## defect-free single crystal of face-centered cubic Cu, minimal cell that admits no slip, under tension along the (22-1) plane normal at 0 K, no transverse strain or shear, positive stress means tension
RPBE results
normal stress (at 30% strain): 17.0 GPa
normal stress (at 33% strain): 16.4 GPa